Computed values

DFT-LDA predicts that cadmoselite (CdSe) (+3% strain applied along the [11-20] axis) has an E_strained − E_unstrained of 3.161 meV/atom and a uniaxial stress σ (positive in tension) of 1.301 GPa. GGA-PBE predicts that InGa2AlO6 in Cm has a calculated direct band gap of 2.099 eV. GGA-PBEsol predicts that ScAlN2 in R-3m (+1% biaxial strain in the (10-10) plane) has an orientationally averaged effective hole mass (harmonic average) of 0.485 m₀, an E_strained − E_unstrained of 2.908 meV/atom and a ⟨σ∥⟩ (tension positive) of 4.928 GPa. r²SCAN gives FeLiOS in P4/nmm (remark: not the ground state; doubtful: it includes the strain energy of another functional's geometry) a ΔEf of -1.00 eV atom⁻¹.